DFT results

the reaction SiHCl3* → SiCl3* + H* on Co/Si-terminated CoSi(100) precovered with 4.3 PF3 per nm², 1.17 nm² cell by rev-vdW-DF2 (remark: this method missed its lab check on clean surfaces' barriers) → E_TS relative to the gas-phase reactant -0.48 eV
amorphous indium gallium zinc oxide with an atomic ratio of In:Ga:Zn = 1:1:2, O atom (neighbours Zn at 1.88 Å (which has 4 O), Zn at 1.88 Å (4 O), Zn at 1.94 Å (4 O); 3.63 Å from the defect) at an O vacancy with one H 4.8 Å away (charge -1; as H on metal; the missing O was bonded to 1 In and 2 Zn; the metals nearest to the vacant site are In at 1.4 Å, Zn at 2.0 Å, Zn at 2.5 Å, Zn at 3.1 Å and Zn at 3.3 Å) by HSE06 on r2SCAN geometries (remark: such values missed their lab check; a learned potential made the glass; metals trap two of the electrons, and in HSE06 such forms are almost never as stable as charge +1) → C_Q(¹⁷O) 4.94 MHz, quadrupolar asymmetry 0.57
a shorted capacitor of polar (Pca21) Hf0.5Zr0.5O2 (001) between W(110) electrodes, 8 cation planes thick, ordered alloy, bcc W strained to fit the film, abrupt single-domain model, polarization counted from cubic fluorite, with 1/2 O removed and 1/2 F added for each outermost cation at its top interface by r2SCAN+rVV10 (remark: not checked against measurements; such voltages were far off in lab checks, mostly with the wrong sign) → built-in potential V_bi (n-type Schottky barrier at the top electrode minus that at the bottom, at D = 0) -0.15 V
Cr at the Σ5 (310)[001] symmetric tilt grain boundary in fcc Ir, most stable site, one solute atom per 0.94 nm² by DFT-r2SCAN → minimum Cr-Ir distance from the solute 2.59 Å, net atomic charge of the Cr solute (Bader) 1.15 e, μ_Hirshfeld(Cr solute) 2.06 μB, Voronoi cell volume of the Cr solute 13.8 Å^3
gallium zinc oxide (amorphous, 2 Ga per 1 Zn), O atom (bonded to 2 Ga and 1 Zn; 3.39 Å from the defect) at interstitial H (charge -1; as a hydroxyl; nearest metals Ga at 2.5 Å, Ga at 2.7 Å, Ga at 3.1 Å, Ga at 3.3 Å and Ga at 3.3 Å) by LAK on r2SCAN geometries (remark: such values missed their lab check; a learned potential made the glass; metals trap two of the electrons; includes a lasting rearrangement of the glass) → C_Q(¹⁷O) 5.02 MHz
C (Fd-3m), interstitial F, charge -1 by PBEsol (partly with r2SCAN force constants) + T-matrix (remark: not checked against measurements; from a small supercell, whose images affect the defect strongly; rough, as an atom is too loosely held to be harmonic) → f_res,min from the phonon scattering phase shifts, sharp or broad resonance 3.3 THz
subsurface oxygen occupying an interstitial position in Pd(111), the most weakly bound atom of an adsorbed layer of 10.1 O atoms/nm² (6 per cell), with the others left on the surface, most stable site 2.15 to 4.3 Å deep by rev-vdW-DF2 → lowest of the three vibrational frequencies of O (host atoms fixed) 494 1/cm, second lowest of the three O normal-mode frequencies in a rigid host 508 1/cm, O vibrational frequency (highest of three modes, frozen lattice) 515 1/cm
amorphous In-Ga-Zn oxide (In:Ga:Zn = 3:2:1), Ga atom (bonded to 4 O; 2.85 Å from the defect) at interstitial H (charge -1; as a hydroxyl; nearest metals In at 2.6 Å, Ga at 2.6 Å, In at 2.6 Å, In at 2.6 Å and Ga at 2.9 Å) by DFT-r2SCAN (remark: such values missed their lab check; a learned potential made the glass; it may ionize in a larger cell; metals trap two of the electrons, and in HSE06 such forms are almost never as stable as charge +1; the sign means little, as η is near 1) → C_Q (e²qQ/h) of ⁷¹Ga 18.7 MHz, quadrupolar asymmetry 0.91